Computed values

Ca3V2O8 (C2/m) / r2SCAN (on a learned potential's structures, which DFT didn't relax again where its forces were small, with any size correction from that potential's own relaxations) (remark: here with no correction for the supercell's size) / migration barrier for interstitial Cu along the easiest path: 0.52 eV
monoclinic Pd₆Ge₅Sb (P2₁/m, No. 11) / r2SCAN / volume: 17 Å³ per atom